Within Boltzmann equation in PET-MAD, on a structure that the potential relaxed and DFT didn't, Al1 F7 Hf1 [Cmme, #67] (temperature: 300) is found to have a relative coherence contribution to the lattice thermal conductivity at 300 K (BTE, machine-learned potential) of 9 %, a proportion of heat-carrying phonon scattering due to 4-phonon interactions at 300 K (Peierls-Boltzmann equation, machine-learning force field) of 9 % and a thermal-conductivity-weighted median phonon mean free path at 300 K from the BTE with a machine-learning interatomic potential of 16.6 nm.

orthorhombic antiperovskite Ba3SiO (temperature: 300) was studied in Boltzmann equation in PET-MAD, on a structure that the potential relaxed and DFT didn't, where its relative coherence contribution to the lattice thermal conductivity at 300 K (BTE, machine-learned potential) equals 20 %, its proportion of heat-carrying phonon scattering due to 4-phonon interactions at 300 K (Peierls-Boltzmann equation, machine-learning force field) equals 14 % and its thermal-conductivity-weighted median phonon mean free path at 300 K from the BTE with a machine-learning interatomic potential equals 5.7 nm.

Within Boltzmann equation in PET-MAD, on a structure that the potential relaxed and DFT didn't, Bi1 Cs1 O3 Sr1 [P-3m1, #164] (temperature: 300) is found to have a relative coherence contribution to the lattice thermal conductivity at 300 K (BTE, machine-learned potential) of 10 %, a proportion of heat-carrying phonon scattering due to 4-phonon interactions at 300 K (Peierls-Boltzmann equation, machine-learning force field) of 8 % and a thermal-conductivity-weighted median phonon mean free path at 300 K from the BTE with a machine-learning interatomic potential of 25.5 nm.

Lu1 Nd1 O3 [Pnma, #62] (temperature: 300) was studied in Boltzmann equation in PET-OMat, on a structure that the potential relaxed and DFT didn't, where its relative coherence contribution to the lattice thermal conductivity at 300 K (BTE, machine-learned potential) equals 20 %, its proportion of heat-carrying phonon scattering due to 4-phonon interactions at 300 K (Peierls-Boltzmann equation, machine-learning force field) equals 13 % and its thermal-conductivity-weighted median phonon mean free path at 300 K from the BTE with a machine-learning interatomic potential equals 17.9 nm.

Ba1 Cd1 Na2 Sb2 [Pmc21, #26] (temperature: 300) was studied in Boltzmann equation in PET-MAD, on a structure that the potential relaxed and DFT didn't, where its relative coherence contribution to the lattice thermal conductivity at 300 K (BTE, machine-learned potential) equals 30 %, its proportion of heat-carrying phonon scattering due to 4-phonon interactions at 300 K (Peierls-Boltzmann equation, machine-learning force field) equals 14 % and its thermal-conductivity-weighted median phonon mean free path at 300 K from the BTE with a machine-learning interatomic potential equals 6.5 nm.

KLuO2 [R-3m] (temperature: 300) was studied in Boltzmann equation in PET-MAD, on a structure that the potential relaxed and DFT didn't, where its relative coherence contribution to the lattice thermal conductivity at 300 K (BTE, machine-learned potential) equals 2 %, its proportion of heat-carrying phonon scattering due to 4-phonon interactions at 300 K (Peierls-Boltzmann equation, machine-learning force field) equals 10 % and its thermal-conductivity-weighted median phonon mean free path at 300 K from the BTE with a machine-learning interatomic potential equals 33.0 nm.

As1 Fe1 Ta1 [F-43m, #216] (temperature: 300) was studied in Boltzmann equation in PET-OMat, on a structure that the potential relaxed and DFT didn't, where its relative coherence contribution to the lattice thermal conductivity at 300 K (BTE, machine-learned potential) equals 0.0 %, its proportion of heat-carrying phonon scattering due to 4-phonon interactions at 300 K (Peierls-Boltzmann equation, machine-learning force field) equals 3 % and its thermal-conductivity-weighted median phonon mean free path at 300 K from the BTE with a machine-learning interatomic potential equals 75.4 nm.

Within Boltzmann equation in PET-MAD, on a structure that the potential relaxed and DFT didn't, Ag1 Cs1 Te2 Zn1 [P21/c, #14] (temperature: 300) is found to have a relative coherence contribution to the lattice thermal conductivity at 300 K (BTE, machine-learned potential) of 37 %, a proportion of heat-carrying phonon scattering due to 4-phonon interactions at 300 K (Peierls-Boltzmann equation, machine-learning force field) of 18 % and a thermal-conductivity-weighted median phonon mean free path at 300 K from the BTE with a machine-learning interatomic potential of 15.9 nm.

CuTh2PN2 [P63/mmc] (temperature: 300) was studied in Boltzmann equation in PET-MAD, on a structure that the potential relaxed and DFT didn't, where its relative coherence contribution to the lattice thermal conductivity at 300 K (BTE, machine-learned potential) equals 2 %, its proportion of heat-carrying phonon scattering due to 4-phonon interactions at 300 K (Peierls-Boltzmann equation, machine-learning force field) equals 5 % and its thermal-conductivity-weighted median phonon mean free path at 300 K from the BTE with a machine-learning interatomic potential equals 26.8 nm.

Within Boltzmann equation in PET-MAD, on a structure that the potential relaxed and DFT didn't, As1 I1 La4 O4 [P4/mmm, #123] (temperature: 300) is found to have a relative coherence contribution to the lattice thermal conductivity at 300 K (BTE, machine-learned potential) of 2 %, a proportion of heat-carrying phonon scattering due to 4-phonon interactions at 300 K (Peierls-Boltzmann equation, machine-learning force field) of 11 % and a thermal-conductivity-weighted median phonon mean free path at 300 K from the BTE with a machine-learning interatomic potential of 23.4 nm.

La2 O4 Sr1 [R-3m, #166] (temperature: 300) was studied in Boltzmann equation in PET-MAD, on a structure that the potential relaxed and DFT didn't, where its relative coherence contribution to the lattice thermal conductivity at 300 K (BTE, machine-learned potential) equals 8 %, its proportion of heat-carrying phonon scattering due to 4-phonon interactions at 300 K (Peierls-Boltzmann equation, machine-learning force field) equals 8 % and its thermal-conductivity-weighted median phonon mean free path at 300 K from the BTE with a machine-learning interatomic potential equals 7.9 nm.

Ta2O5 [C2/m] (temperature: 300) was studied in Boltzmann equation in PET-MAD, on a structure that the potential relaxed and DFT didn't, where its relative coherence contribution to the lattice thermal conductivity at 300 K (BTE, machine-learned potential) equals 6 %, its proportion of heat-carrying phonon scattering due to 4-phonon interactions at 300 K (Peierls-Boltzmann equation, machine-learning force field) equals 11 % and its thermal-conductivity-weighted median phonon mean free path at 300 K from the BTE with a machine-learning interatomic potential equals 15.0 nm.

Within Boltzmann equation in PET-MAD, on a structure that the potential relaxed and DFT didn't, RbY(TeO3)2 [P21/c] (temperature: 300) is found to have a relative coherence contribution to the lattice thermal conductivity at 300 K (BTE, machine-learned potential) of 43 %, a proportion of heat-carrying phonon scattering due to 4-phonon interactions at 300 K (Peierls-Boltzmann equation, machine-learning force field) of 18 % and a thermal-conductivity-weighted median phonon mean free path at 300 K from the BTE with a machine-learning interatomic potential of 1.4 nm.

Within Boltzmann equation in PET-OMAD, on a structure that the potential relaxed and DFT didn't, GaTaO4 [Cmmm] (temperature: 300) is found to have a relative coherence contribution to the lattice thermal conductivity at 300 K (BTE, machine-learned potential) of 3 %, a proportion of heat-carrying phonon scattering due to 4-phonon interactions at 300 K (Peierls-Boltzmann equation, machine-learning force field) of 8 % and a thermal-conductivity-weighted median phonon mean free path at 300 K from the BTE with a machine-learning interatomic potential of 27.4 nm.

Ga3 O9 Sc1 Tl2 [P63cm, #185] (temperature: 300) was studied in Boltzmann equation in PET-MAD, on a structure that the potential relaxed and DFT didn't, where its relative coherence contribution to the lattice thermal conductivity at 300 K (BTE, machine-learned potential) equals 8 %, its proportion of heat-carrying phonon scattering due to 4-phonon interactions at 300 K (Peierls-Boltzmann equation, machine-learning force field) equals 6 % and its thermal-conductivity-weighted median phonon mean free path at 300 K from the BTE with a machine-learning interatomic potential equals 57.4 nm.

Ca3 O4 Pt1 [Immm, #71] (temperature: 300) was studied in Boltzmann equation in PET-MAD, on a structure that the potential relaxed and DFT didn't, where its relative coherence contribution to the lattice thermal conductivity at 300 K (BTE, machine-learned potential) equals 11 %, its proportion of heat-carrying phonon scattering due to 4-phonon interactions at 300 K (Peierls-Boltzmann equation, machine-learning force field) equals 23 % and its thermal-conductivity-weighted median phonon mean free path at 300 K from the BTE with a machine-learning interatomic potential equals 4.3 nm.